First-principles data

Compound; Symmetry; Functional; Result
NaThCoH6; F-43m; r²SCAN shifted to the HSE06 gap; "n∞ 2.64; ε_inf 6.99; real part of the complex refractive index at 589 nm 3.06; direct absorption onset at α = 1 μm⁻¹ 2.40 eV; computed blueshift of the absorption onset from the bandgap 0.45 eV; direct absorption onset at α = 10 μm⁻¹ 2.56 eV"
pyrochlore Lu2Sn2O7; -; DFT-r2SCAN; average electron effective mass 0.34 m_e
Mg8Ag2In; Imm2; DFT-r2SCAN; "per-atom electron population of the occupied Ag(4d) states 9.9; occupied Ag 4d band centre relative to EF -5.46 eV; per-atom electron population of the occupied In(5s) states 1.7; occupied In 5s band centre relative to EF -6.03 eV; per-atom electron population of the occupied In(5p) states 4.0; occupied In 5p band centre relative to EF -2.53 eV"
RbZn4(BO3)3; P2/c; DFT-r2SCAN; "modulus of elasticity in shear 24.2 GPa; elastic modulus 64.3 GPa; Poisson's coefficient ν 0.33; theoretical density 4.00 g/cc; bulk modulus 53.9 GPa; AU 1.9"